According to r2SCAN, orthorhombic MgSi$_{2}$B$_{12}$ in Pnma, no. 62 has a √⟨u_a²⟩ of Mg at 298 K of 0.074 Å, a Mg rms displacement from equilibrium along b, ⟨u_b²⟩^(1/2), at 298 K of 0.125 Å, a u$_{rms}$ of Mg along c at 298 K of 0.061 Å, a √⟨u_a²⟩ of Si at 298 K of 0.053 Å, a Si rms displacement from equilibrium along b, ⟨u_b²⟩^(1/2), at 298 K of 0.054 Å and a u$_{rms}$ of Si along c at 298 K of 0.054 Å.
At the r2SCAN level, post-perovskite NaZnF3 in Cmcm shows a √⟨u_a²⟩ of Na at 298 K of 0.106 Å, a Na rms displacement from equilibrium along b, ⟨u_b²⟩^(1/2), at 298 K of 0.113 Å, a u$_{rms}$ of Na along c at 298 K of 0.151 Å, a √⟨u_a²⟩ of Zn at 298 K of 0.083 Å, a Zn rms displacement from equilibrium along b, ⟨u_b²⟩^(1/2), at 298 K of 0.095 Å and a u$_{rms}$ of Zn along c at 298 K of 0.089 Å.
At the r2SCAN+rVV10 level, monoclinic V$_{2}$Se$_{9}$ in C2/c, no. 15 shows a √⟨u_a²⟩ of V at 298 K of 0.107 Å, a V rms displacement from equilibrium along b, ⟨u_b²⟩^(1/2), at 298 K of 0.117 Å, a u$_{rms}$ of V along c at 298 K of 0.118 Å, a √⟨u_a²⟩ of Se at 298 K of 0.132 Å, a Se rms displacement from equilibrium along b, ⟨u_b²⟩^(1/2), at 298 K of 0.143 Å and a u$_{rms}$ of Se along c at 298 K of 0.141 Å.
According to r2SCAN, monoclinic RbGdW$_{2}$O$_{8}$ in C2/c, no. 15 has a √⟨u_a²⟩ of Rb at 298 K of 0.106 Å, a Rb rms displacement from equilibrium along b, ⟨u_b²⟩^(1/2), at 298 K of 0.104 Å, a u$_{rms}$ of Rb along c at 298 K of 0.105 Å, a √⟨u_a²⟩ of Gd at 298 K of 0.079 Å, a Gd rms displacement from equilibrium along b, ⟨u_b²⟩^(1/2), at 298 K of 0.064 Å and a u$_{rms}$ of Gd along c at 298 K of 0.069 Å.
According to r2SCAN+rVV10, tetragonal zinc gallium telluride in I-42m, no. 121 has a u$_{rms}$ of Zn along c at 298 K of 0.121 Å, an rms thermal displacement of Zn atoms normal to the c axis at 298 K of 0.127 Å, a u$_{rms}$ of Ga along c at 298 K of 0.114 Å, an rms thermal displacement of Ga atoms normal to the c axis at 298 K of 0.109 Å, a u$_{rms}$ of Te along c at 298 K of 0.105 Å and an rms thermal displacement of Te atoms normal to the c axis at 298 K of 0.109 Å.
According to r2SCAN+U, monoclinic Y$_{2}$ZnMnO$_{6}$ in P2$_{1}$/c, no. 14 has a √⟨u_a²⟩ of Mn at 298 K of 0.055 Å, a Mn rms displacement from equilibrium along b, ⟨u_b²⟩^(1/2), at 298 K of 0.055 Å, a u$_{rms}$ of Mn along c at 298 K of 0.055 Å, a √⟨u_a²⟩ of O at 298 K of 0.075 Å, an O rms displacement from equilibrium along b, ⟨u_b²⟩^(1/2), at 298 K of 0.073 Å and a u$_{rms}$ of O along c at 298 K of 0.076 Å.
At the r2SCAN level, hexagonal calcium hydroxide chloride in P6$_{3}$mc, no. 186 shows a u$_{rms}$ of Ca along c at 298 K of 0.141 Å, an rms thermal displacement of Ca atoms normal to the c axis at 298 K of 0.094 Å, a u$_{rms}$ of O along c at 298 K of 0.108 Å, an rms thermal displacement of O atoms normal to the c axis at 298 K of 0.108 Å, a u$_{rms}$ of H along c at 298 K of 0.125 Å and an rms thermal displacement of H atoms normal to the c axis at 298 K of 0.208 Å.
At the r2SCAN level, orthorhombic SrMg$_{2}$O$_{3}$ in Immm, no. 71 shows a √⟨u_a²⟩ of O at 298 K of 0.084 Å, an O rms displacement from equilibrium along b, ⟨u_b²⟩^(1/2), at 298 K of 0.071 Å and a u$_{rms}$ of O along c at 298 K of 0.076 Å.
At the r2SCAN+rVV10 level, orthorhombic ordered BaTe$_{0.8}$Se$_{0.2}$ in Immm, no. 71 shows a √⟨u_a²⟩ of Ba at 298 K of 0.110 Å, a Ba rms displacement from equilibrium along b, ⟨u_b²⟩^(1/2), at 298 K of 0.115 Å, a u$_{rms}$ of Ba along c at 298 K of 0.111 Å, a √⟨u_a²⟩ of Te at 298 K of 0.112 Å, a Te rms displacement from equilibrium along b, ⟨u_b²⟩^(1/2), at 298 K of 0.111 Å and a u$_{rms}$ of Te along c at 298 K of 0.111 Å.
At the r2SCAN level, monoclinic LaEr$_{3}$S$_{6}$ in P2$_{1}$/m, no. 11 shows a √⟨u_a²⟩ of La at 298 K of 0.084 Å, a La rms displacement from equilibrium along b, ⟨u_b²⟩^(1/2), at 298 K of 0.075 Å, a u$_{rms}$ of La along c at 298 K of 0.084 Å, a √⟨u_a²⟩ of Er at 298 K of 0.088 Å, an Er rms displacement from equilibrium along b, ⟨u_b²⟩^(1/2), at 298 K of 0.082 Å and a u$_{rms}$ of Er along c at 298 K of 0.084 Å.
According to r2SCAN+U, monoclinic Mn$_{2}$V$_{3}$O$_{8}$ in C2/m, no. 12 has a √⟨u_a²⟩ of Mn at 298 K of 0.077 Å, a Mn rms displacement from equilibrium along b, ⟨u_b²⟩^(1/2), at 298 K of 0.086 Å, a u$_{rms}$ of Mn along c at 298 K of 0.085 Å, a √⟨u_a²⟩ of V at 298 K of 0.076 Å, a V rms displacement from equilibrium along b, ⟨u_b²⟩^(1/2), at 298 K of 0.076 Å and a u$_{rms}$ of V along c at 298 K of 0.066 Å.
According to r2SCAN+U, monoclinic Y$_{2}$MnCrO$_{6}$ in P2$_{1}$/c, no. 14 has a √⟨u_a²⟩ of Cr at 298 K of 0.054 Å, a Cr rms displacement from equilibrium along b, ⟨u_b²⟩^(1/2), at 298 K of 0.055 Å, a u$_{rms}$ of Cr along c at 298 K of 0.056 Å, a √⟨u_a²⟩ of O at 298 K of 0.075 Å, an O rms displacement from equilibrium along b, ⟨u_b²⟩^(1/2), at 298 K of 0.072 Å and a u$_{rms}$ of O along c at 298 K of 0.073 Å.
According to r2SCAN, monoclinic strontium metatantalate in C2/m, no. 12 has a √⟨u_a²⟩ of O at 298 K of 0.091 Å, an O rms displacement from equilibrium along b, ⟨u_b²⟩^(1/2), at 298 K of 0.092 Å and a u$_{rms}$ of O along c at 298 K of 0.093 Å.
At the r2SCAN level, hexagonal LaPdP in P6$_{3}$/mmc, no. 194 shows a u$_{rms}$ of La along c at 298 K of 0.079 Å, an rms thermal displacement of La atoms normal to the c axis at 298 K of 0.083 Å, a u$_{rms}$ of Pd along c at 298 K of 0.099 Å, an rms thermal displacement of Pd atoms normal to the c axis at 298 K of 0.084 Å, a u$_{rms}$ of P along c at 298 K of 0.113 Å and an rms thermal displacement of P atoms normal to the c axis at 298 K of 0.077 Å.
According to r2SCAN+U, monoclinic MnVF$_{5}$ in C2/c, no. 15 has a √⟨u_a²⟩ of Mn at 298 K of 0.084 Å, a Mn rms displacement from equilibrium along b, ⟨u_b²⟩^(1/2), at 298 K of 0.091 Å, a u$_{rms}$ of Mn along c at 298 K of 0.117 Å, a √⟨u_a²⟩ of V at 298 K of 0.074 Å, a V rms displacement from equilibrium along b, ⟨u_b²⟩^(1/2), at 298 K of 0.082 Å and a u$_{rms}$ of V along c at 298 K of 0.080 Å.
At the r2SCAN level, triclinic U$_{3}$O$_{8}$(OH)$_{2}$ in P-1, no. 2 shows a √⟨u_a²⟩ of H at 298 K of 0.154 Å, a H rms displacement from equilibrium along b, ⟨u_b²⟩^(1/2), at 298 K of 0.276 Å and a u$_{rms}$ of H along c at 298 K of 0.171 Å.